Calculated properties

rev-vdW-DF2 on r2SCAN+rVV10 geometries gives the reaction Si-CH3 + H2O → Si-OH + CH4 of one molecule with one Si-CH3 bond in organosilicate glass (SiCOH) with CH3/Si = 2/3 (Si27C18O45H54 model) (scissile bond of 1.83 Å chosen to give a low-energy transition structure, attacked Si center bearing 3 O and 1 C, departing C bearing 3 H and 1 Si, angled 110°, 111° and 113° from that bond) (remark: not checked against measurements; the glass is a bond-switching model) an energy of the molecule beside the bond before it reacts (relative to the free gas and the empty glass) of -0.35 eV.
r2SCAN+rVV10 gives the reaction Si-H + HF → Si-F + H2 of one molecule with one Si-H bond in hydrogenated amorphous silicon carbonitride (a-SiCN:H, 21 at.% H, Si46N32C26H28 cell) (cleavage of one 1.47 Å bond chosen for a low-lying transition state, between an attacked Si bonded to 1 H, 2 N and 1 C and a leaving H bonded to 1 Si) (remark: not checked against measurements; the glass is a bond-switching model; this glass's gap and easiest reactions may be those of defects) an energy of the molecule beside the bond before it reacts (relative to the free gas and the empty glass) of -0.20 eV.
rev-vdW-DF2 on r2SCAN+rVV10 geometries gives the reaction P-O + H2 → P-H + H-O of one molecule with one P-O bond in BPSG with an atomic ratio B:P:Si = 3:2:14 (modeled as Si28B6P4O75) (breaking one 1.57 Å bond picked to give a low-energy product, where the target P has 4 bonds to O and the outgoing O has 1 to P and 1 to Si, meeting at 163°) (remark: not checked against measurements; the glass is a bond-switching model) an energy of the molecule beside the bond before it reacts (relative to the free gas and the empty glass) of -0.09 eV.
PBE0-D3(BJ) on r2SCAN+rVV10 geometries gives the reaction Zr-O + H2O → Zr-OH + H-O of one molecule with one Zr-O bond in a-ZrO2 (at a typical 2.05 Å bond making Zr–O–Zr angles of 99° and 125°, target Zr bonded to 6 O, leaving O to 3 Zr) (remark: not checked against measurements; a learned potential made the glass; other bonds change too; the search is unsure in glasses with a metal) an energy of the molecule beside the bond before it reacts (relative to the free gas and the empty glass) of 0.98 eV.
PBE0-D3(BJ) on r2SCAN+rVV10 geometries predicts that the reaction Si-O + HF → Si-F + H-O of one molecule with one Si-O bond in phosphosilicate glass (P/Si molar ratio 0.125, simulated as Si32P4O74) (attack at the Si of one SiO4 unit, 1.62 Å bond taken as typical, leaving O shared by 2 Si with a bridging angle of 148°) (remark: not checked against measurements; the glass is a bond-switching model) has an energy of the molecule beside the bond before it reacts (relative to the free gas and the empty glass) of -0.18 eV.
PBE0-D3(BJ) on r2SCAN+rVV10 geometries gives the reaction Si-F + HF → Si-F + HF of one molecule with one Si-F bond in F-doped silicon oxide (SiOF) with 7 at.% F (amorphous Si36F8O68 model) (one typical 1.59 Å Si–F bond, bonded neighbours: 1 F and 3 O for the target Si, 1 Si for the outgoing F) (remark: not checked against measurements; the glass is a bond-switching model) an energy of the molecule beside the bond before it reacts (relative to the free gas and the empty glass) of -0.41 eV.
r2SCAN on r2SCAN+rVV10 geometries gives the reaction B-N + H2 → B-H + H-N of one molecule with one B-N bond in non-crystalline SiBCN with 8 atom % H (represented by Si28B24N54C8H10) (one bond picked for low E_TS, r = 1.46 Å, attacked B coordination: 1 N + 2 C, leaving N coordination: 1 B + 2 Si at 98°/130° to the bond) (remark: not checked against measurements; the glass is a bond-switching model; this glass's gap and easiest reactions may be those of defects) an energy of the molecule beside the bond before it reacts (relative to the free gas and the empty glass) of -0.06 eV.
r2SCAN on r2SCAN+rVV10 geometries gives the reaction Si-CH3 + HF → Si-F + CH4 of one molecule with one Si-CH3 bond in organosilicate glass (SiCOH) with one methyl group to three Si (modelled as Si30C10O55H30) (at one 1.83 Å bond picked for a low product, with the attacked Si bonded to 3 O and 1 C, and the leaving C to 3 H and 1 Si at angles of 110°, 111° and 112° to the bond) (remark: not checked against measurements; the glass is a bond-switching model) an energy of the molecule beside the bond before it reacts (relative to the free gas and the empty glass) of 0.00 eV.